Calculated properties

Within RPBE//rev-vdW-DF2, the dissociation of adsorbed HCOOH into adsorbed HCOO and H on Ru(10-15) at an EtCp precoverage of 1.8 nm⁻² (simulation cell of 1.69 nm² in the surface plane) (remark: not checked against measurements; an adsorbed state may be short-lived) is found to have a ΔE<sub>rxn</sub> (species adsorbed separately) of -1.15 eV.
Strontium incorporated on the zirconium sublattice adjacent to fluorine incorporated on the oxygen sublattice (Sr<sub>Zr</sub>–F<sub>O</sub>) in monoclinic ZrO<sub>2</sub> (charge-state-specific ground-state geometry) was studied in HSE (remark: not checked against measurements), where its relaxation volume (charge state -1, electron reservoir at the VBM) equals 12.6 Å³, its relaxation volume in charge state -1 with the Fermi level at the conduction band minimum equals 13.2 Å³, its biaxial strain coefficient of the formation energy ((001) plane, tensile strain positive) in charge state -1, Fermi energy at the valence-band maximum equals -241 meV/% and its ∂E<sub>form</sub>/∂ε for [100] uniaxial loading with free lateral relaxation, tensile strain positive, charge -1, Fermi energy at the VBM equals -113 meV/%.
Within PW6B95-D3(BJ)//ωB97X-D3(BJ), the reactant complex of the gas-phase abstraction Rh(Me-amd)(CO)2 + Cl → Rh(CH3NC(CH2)NCH3)(CO)2 + HCl (doublet; Me-amd: N,N'-dimethylacetamidinate) (remark: not checked against measurements) is found to have a 298 K enthalpy referenced to the isolated reactants of -177.0 kJ mol⁻¹.
A surface O atom (bonded to Si, and to V of the adsorbate; 0.3 Å below the adsorbate-free surface's top heavy atom) beside the adsorbed product of the step O-VO(OiPr)2* + H → O-VO(OiPr)* + iPrOH (earlier: VO(OiPr)3 binds at O-H and loses OiPr as iPrOH) on OH-terminated α-cristobalite SiO<sub>2</sub>(101) bearing 4.9 single Si–OH groups per square nanometer (adsorption density 0.61 nm⁻²) was studied in r2SCAN ΔSCF on r2SCAN+rVV10 geometries (remark: its lab check passed, but had no case like this; the product may have lower forms), where its binding energy E<sub>b</sub> of the oxygen 1s level with respect to the vacuum level of the surface without adsorbates (calibrated to one measured line) equals 536.45 eV, its O 1s relative binding energy (substrate line set to zero) equals -1.52 eV, its ΔBE_initial(O 1s) vs. substrate peak equals -0.82 eV and its screening component of the substrate-referenced oxygen 1s binding-energy shift equals -0.70 eV.
Within HISS + transition-state theory with r2SCAN prefactors, H interstitial in an amorphous In-Mg mixed oxide (In:Mg = 5:1 by moles of metal) (average of all samples) (remark: a learned potential made the glass; the activation energy is too high, to judge by measurements on In-Ga-Zn oxides) is found to have a log₁₀(D / cm² s⁻¹) at 100 °C for E<sub>F</sub> = E<sub>CBM</sub>, including trapping at q = -1 of -19.3, a log₁₀(D / cm² s⁻¹) at 200 °C for E<sub>F</sub> = E<sub>CBM</sub>, including trapping at q = -1 of -15.5, a log₁₀(D / cm² s⁻¹) at 300 °C for E<sub>F</sub> = E<sub>CBM</sub>, including trapping at q = -1 of -13.1 and a log₁₀(D / cm² s⁻¹) at 400 °C for E<sub>F</sub> = E<sub>CBM</sub>, including trapping at q = -1 of -11.3.
Within PW6B95-D3(BJ) on a saddle from the learned potential OrbMol-v2, the gas-phase ligand exchange MoO2F2 + TiCl4 → MoO2ClF + TiCl3F (remark: not checked against measurements; DFT didn't confirm this saddle) is found to have a TS electronic energy relative to the isolated reactants (singlet surface, step 1 of 2) of -18.8 kJ mol⁻¹.
Within RPBE ΔSCF on r2SCAN+rVV10 geometries, a surface Cu atom (bonded to H and 8 Cu; level with the adsorbate-free surface's top heavy atom; one of 4 alike) beside the adsorbed product of the step NH3 → NH2* + H* (NH3 dissociates at a bond to H) on adsorbate-free Cu (100) facet (adsorption density 0.99 nm⁻²) (remark: the product may have lower forms) is found to have a Cu 2p3/2 core-level binding energy (CLBE, Fermi-level reference, aligned to one measured peak) of 932.62 eV and a Cu 2p3/2 relative binding energy (substrate line set to zero) of -0.20 eV.
the reaction N2H4* → NH2NH* + H* on Mo(110) precovered with 6.2 I per nm² (1.12 nm² cell) was studied in harmonic transition-state theory on optB88-vdW//rev-vdW-DF2 (remark: the same calculation in rev-vdW-DF2 missed its lab check on clean surfaces' barriers; any barrier to entering the layer is left out), where its log₁₀ of the reaction probability per gas-surface collision at 300 °C, without blocking by the layer equals -0.7.
Within G0W0@ωB97X-D3(BJ)//ωB97X-D3(BJ), gaseous SiCl3(NEt2) (name: trichloro(diethylamino)silane) is found to have an E<sub>B</sub> of occupied level 7 (numbered from the HOMO, degenerate levels grouped) of 12.9 eV, an E<sub>B</sub> of occupied level 8 (numbered from the HOMO, degenerate levels grouped) of 13.5 eV, an E<sub>B</sub> of occupied level 9 (numbered from the HOMO, degenerate levels grouped) of 13.5 eV, an E<sub>B</sub> of occupied level 10 (numbered from the HOMO, degenerate levels grouped) of 14.0 eV, an E<sub>B</sub> of occupied level 11 (numbered from the HOMO, degenerate levels grouped) of 14.1 eV and an E<sub>B</sub> of occupied level 12 (numbered from the HOMO, degenerate levels grouped) of 14.4 eV.
Within DD-RSH-CAM, interstitial As in ZnTe in F-43m (remark: a lower state may be missing; a further charge may be stable; this method missed its lab check) is found to have a lowest stable defect charge state of -1 e.
The recoil ejection of F from the surface of initially bare cubic TaN(100), then modified (N replaced by 3 F: 5.2 per nm²) (momentum imparted along the outward normal to the topmost atom, F, held to the surface by 2 F-Ta bonds, 0.77 nm² surface cell at 0 K) was studied in PBEsol on r2SCAN geometries (remark: not checked against measurements), where its single-point removal energy of neutral F with no geometry optimization equals 6.23 eV.
The reaction NH2(surface) + HF(g) → F(surface) + NH3(g) on (10-10) surface of GaN, capped with one NH<sub>2</sub> per top-layer Ga and one H per top-layer N, in which 1.0 NH<sub>2</sub> per nm² have been replaced by F (lateral cell area of 0.99 nm²) was studied in HSE06//r2SCAN+rVV10 (remark: not checked against measurements), where its mean energy of reaction for building up this coverage from zero equals -1.00 eV.
one Mg atom on free-standing monolayer 1H-MoTe2 with two Te vacancies, one in each face and as close as they can be was studied in rev-vdW-DF2 on r2SCAN+rVV10 geometries (remark: the same calculation in r2SCAN+rVV10 missed its lab check; may not be converged), where its transition-state energy for penetration relative to the free atom equals -0.19 eV and its energy relative to an adatom on the pristine sheet at the transition state for passing through equals 0.09 eV.
CO adsorbed on bare α-Al2O3(1-102) (coverage 0.82 per nm², intact) was studied in r2SCAN+rVV10, where its E<sub>ads</sub> (negative for stable adsorption) equals -0.72 eV.
Within HSE06 at r2SCAN's lattice, an arsenic monovacancy adjacent to carbon incorporated on the arsenic sublattice (V<sub>As</sub>–C<sub>As</sub>) in zinc blende GaAs (C1 geometry, q = 0) is found to have a mean C–Ga distance over 3 neighbors of the defect C atom in a 64-site cell with one k-point of 2.029 angstrom.
Within GGA-PBEsol, W substituting for Co at the Σ5 (310)[001] symmetric tilt grain boundary of fluorite CoSi<sub>2</sub> (boundary loaded with 1.12 solute atoms per nm²) (remark: not checked against measurements; a lower structure may exist; a lower, rearranged form isn't counted) is found to have a lowest segregation energy relative to the same kind of site in bulk CoSi<sub>2</sub> (negative if bound) of -2.13 eV.
Within r²SCAN, an extra Ag atom in amorphous ZrSiO4 (mean over cells' lowest sites) (remark: not checked against measurements; a learned potential made the glass; a charge between them is left out, as it didn't stay on the guest) is found to have an ε(+1/−1) − E<sub>v</sub> of 3.69 eV.
An In atom (bonded to 5 O; 2.00 Å from the defect) at an O vacancy (charge +2; the missing O was bonded to 1 In and 2 Zn; nearest metals Zn at 2.0 Å, In at 2.0 Å, Zn at 2.1 Å, Ga at 3.5 Å and In at 3.7 Å) in amorphous phase of In-Ga-Zn-O with 1:2:1 cation stoichiometry was studied in r²SCAN (remark: not checked against measurements; a learned potential made the glass; includes a lasting rearrangement of the glass; without the cell's charged background, about 0.2 eV higher per unit of positive charge; with the core hole its sign may differ), where its ΔE<sub>B</sub>(In 1s, initial state) with respect to the pristine-film In average equals 0.53 eV and its In 1s BE shift (initial state only, same atom, defective minus pristine) equals 0.22 eV.
Within PBE0-D3(BJ)//ωB97X-D3(BJ), the gas-phase dissociative ionization e⁻ + InMe2(iPr-amd) → InMe2 + iPr-amd⁺ (rearranged) + 2 e⁻ (iPr-amd: N,N'-diisopropylacetamidinato) (remark: not checked against measurements) is found to have a minimum energy thermochemically required for the reaction at 0 K of 9.19 eV.
Within optB86b-vdW on r2SCAN geometries, Cu on Mo's site in Mo3Al in Pm-3n (rich limits set by the pure elements or spontaneous vacancies, ignoring other compounds) (remark: not checked against measurements) is found to have a solution energy of Cu under Mo-rich conditions, relative to bulk Cu of 1.73 eV and a solution energy of Cu under Al-rich conditions, relative to bulk Cu of 1.43 eV.
Within r2SCAN+rVV10, the band of the O-C stretch of CH3 bonded to O (2 modes per cell) at the reacting site after the step N-H* + SiPh(OMe)3 → N-SiPh(OMe)2* + MeOH on NH<sub>2</sub>/NH-terminated β-Si<sub>3</sub>N<sub>4</sub>(0001) (6.0 NH<sub>2</sub> nm⁻², 6.0 NH nm⁻²) (lateral cell size 1.5 nm²) (remark: such values missed their lab check in r2SCAN+rVV10; the product may have lower forms) is found to have an intensity-weighted average harmonic wavenumber of 1089 cm⁻¹ and a harmonic wavenumber after deuteration (H → D) of 1109 cm⁻¹.
Within r2SCAN on r2SCAN+rVV10 geometries, 2H-WSe2 (P63/mmc) with Fe on 4.17% of the W sites (6.7×10²⁰ cm⁻³) (bulk layered crystal, periodic array of neutral dopants, at the undoped r2SCAN+rVV10 lattice, site symmetry -6m2, no spin-orbit coupling) (remark: not checked against measurements; another form is close in energy, and other methods may prefer it) is found to have a shift of the conduction band minimum on doping, referenced to the host atomic cores of 0.035 eV, a band-unfolding weight of the CBM state of 85 %, an atom-projected weight of Fe at the conduction band edge E<sub>C</sub> of 9.1 % and a CBM spin splitting (minority − majority) of -0.134 eV.
A C atom (in CH3Ga; bonded to 3 H and Ga) of reacted GaMe3 (split into CH3Ga (on Pt) and 2 × CH3 (on Pt)) on bare Pt(111) (coverage 0.94 per nm²) was studied in r2SCAN on r2SCAN+rVV10 geometries (remark: other products may be lower), where its atoms-in-molecules (AIM) charge on C in the ground state equals -0.43 e, its final-state Bader charge of C, including the core-hole charge equals -1.20 e and its Bader electrons gained by the adsorbate upon core-hole creation (overestimates the charge transfer) equals 0.76.
an ordinary Si-Si bond close to the interface of SiO<sub>2</sub> with Si<sub>0.75</sub>Ge<sub>0.25</sub>(001) coherently strained to Si (1.5 Å into the Si0.75Ge0.25 from interface 1, total charge 0, reaction: Si-Si + H2 → Si-H + H-Si) was studied in r²SCAN (remark: one path at one site in one model; not checked against measurements), where its E<sub>a</sub> (forward) equals 1.05 eV, its reverse barrier equals 1.46 eV and its reaction energy equals -0.41 eV.